Simulation summary

Q: What does HSE06 on r²SCAN geometries give for a Ga atom (bonded to 4 O at 1.84 to 1.89 Å) (the higher in coupling of 2 such) in amorphous In-Ga-O with In:Ga = 1:5 (defect-free, melt-quenched sample 1) (remark: such values missed their lab check; a learned potential made the glass)?
A: The C_Q(⁷¹Ga) is 10.3 MHz.

Q: What does scalar-relativistic r²SCAN give for an isolated pair of neutral Ne and P atoms (lowest electronic state found)?
A: The ε_HOMO(R = 0.1 Å) is -2.56 eV, the ε_HOMO(R = 0.125 Å) is -2.73 eV, the ε_HOMO(R = 0.15 Å) is -2.99 eV, the ε_HOMO(R = 0.2 Å) is -3.60 eV, the ε_HOMO(R = 0.25 Å) is -4.10 eV and the ε_HOMO(R = 0.3 Å) is -4.39 eV.

Task: estimate the ωB97M(2) with measured sublimation enthalpies result for the reaction Ru(PhEt)(chd)(g) + 4 N2H4(g) → Ru(s) + C6H6(g) + 8 HCN(g) + 10 H2(g) (PhEt: ethylbenzene, chd: 1,3-cyclohexadiene) (remark: the same calculation in ωB97M-V missed its lab check).
Answer: enthalpy of reaction at 298 K 6.62 eV

Task: estimate the PBEsol ΔSCF on r²SCAN+rVV10 geometries result for a surface Si atom (bonded to 3 Si, and to Zr of the adsorbate; 0.2 Å below the adsorbate-free surface's top heavy atom; one of 2 alike) beside reacted ZrCl4 (split into Cl2Zr (on Si) and 2 × Cl (on Si)) on bare Si(100) in the p(2×2) buckled-dimer reconstruction (θ = 0.85 nm⁻²) (remark: its lab check passed, but had no case like this; other products may be lower).
Answer: Si 2p3/2 XPS peak position on a binding-energy scale zeroed at the adsorbate-free surface's vacuum level and calibrated with one measured line 104.06 eV and ΔEB(Si 2p3/2) relative to the substrate line -0.28 eV

Q: What does PBEsol on r²SCAN+rVV10 geometries give for Y_Zr–V_O complex at the 180° (010) domain wall in orthorhombic Pca2_1 ZrO2 (no sign change of the tetragonal X2⁻ mode, polar layers in register, net charge +1, defect at fractional positions (0, 0, 0) and (0.25, -0.25, -0.25) of the nonpolar parent, O site with CN = 3, wall area 54 Å² per defect, wall migration by the shift-inside path (O stays in its cation tetrahedron)) (remark: not checked against measurements)?
A: The domain-wall propagation barrier in the absence of the defect, at equal wall area is 0.098 eV.

Q: What does r²SCAN+rVV10 give for the reaction O-Hf(NEt2)3* + H2O → O-Hf(NEt2)2(OH)* + HNEt2 (co-reactant's ligand exchange; following O-H* + Hf(NEt2)4 → O-Hf(NEt2)3* + HNEt2; the grafted Hf is bonded to one O and one OH of the surface) on α-cristobalite SiO2(101) with 4.9 single silanols per nm² (1.63 nm² cell)?
A: The R(Hf-O) in the transition-state geometry, new bond is 3.19 Å, the R(H-O) in the transition-state geometry, new bond is 1.65 Å, the R(H-N) in the transition-state geometry, new bond is 1.76 Å, the TS bond length of the shorter of the two O–H bonds that are cleaved is 0.99 Å, the TS bond length of the longer of the two O–H bonds that are cleaved is 1.01 Å and the TS bond length of the Hf–N bond that is cleaved is 2.11 Å.

Q: What does ωB97M-V//ωB97X-D3(BJ) give for the gas-phase dissociative electron attachment e⁻ + AsF2Br → AsF2⁻ + Br (remark: not checked against measurements)?
A: The thermodynamic threshold energy at 0 K is 1.62 eV.

Q: What does ωB97M-V/SMD//B3LYP-D4 give for the aqueous oxidation of the Ge-Si bond of GeH2(OH)-SiH3 (a cluster model of SiGe) by H2O2 (3 further explicit waters, etchant at 1 mol/L, multistep oxidation) (remark: this method missed its lab check; ωB97M-V's barriers for Ge and SiGe are far above those from measured etch rates)?
A: The Gibbs energy of activation at 25 °C taken as the largest increase from the reactants or any preceding minimum is 95.7 kJ mol⁻¹, the lg(k/s⁻¹) per bond from Eyring theory at 25 °C and c(etchant) = 1 mol/L is -4.0 and the log10 of the bimolecular Eyring rate constant per bond (L mol⁻¹ s⁻¹, 25 °C, dilute limit) is -4.0.

Task: estimate the r²SCAN+rVV10 result for the etch step (*N)3Si(NH2) + HCl(g) → (*N)3SiCl + NH3(g) (HCl replacing NH2) on a-Si3N4 with 4.3 NH2/nm² and 4.3 NH/nm² (at the silicon atom originally bound to nitrogen at 1.72, 1.75, 1.77 and 1.77 Å, with the 1.72 Å bond being cleaved, 1.16 nm² slab model) (remark: its edge-sharing tetrahedra may be unusually reactive; one patch of a glass that a learned potential made; one site of one small amorphous model; the surface is metastable, as it has a lower form).
Answer: interatomic distance between the newly bonded Si and Cl atoms in the product 2.11 Å

Q: What does PBE0-D3(BJ) give for gaseous AlMe2(dmp) (dmp: 3-dimethylaminopropyl)?
A: The dipole moment μ is 4.10 D, the orbital energy of the HOMO is -6.46 eV, the calculated E_LUMO − E_HOMO is 6.09 eV, the vibrational zero-point energy is 630.6 kJ mol⁻¹, the S°_298 is 457 J/(mol K) and the harmonic vibrational frequency of the most intense IR band is 3030 cm-1.

Task: estimate the r²SCAN result for O interstitial in a TaN(001)-electroded amorphous SiO2 stack with 4.0 extra O atoms per nm² of area (embedded 3.3 Å in the electrode at interface 1, 8.0×10¹³ cm⁻²) (remark: one site in one model; not checked against measurements).
Answer: formation energy at the Fermi energy of the electrode, using the O2 molecule as the chemical potential reference -1.42 eV

Q: What does r²SCAN with semicore states give for an O atom (bonded to 1 In, 1 Ga and 2 Zn at 1.85 to 2.35 Å) in non-crystalline InGaZnO4 (defect-free, melt-quenched sample 3) (remark: such values missed their lab check; a learned potential made the glass)?
A: The nuclear quadrupole coupling constant C_Q of ¹⁷O is -2.85 MHz.